According to ωB97X-D3(BJ), gaseous Hf(OMe)3(SMe) (name: (methanethiolato)trimethoxohafnium) has a largest oxygen–hafnium–sulfur bond angle of 109 deg.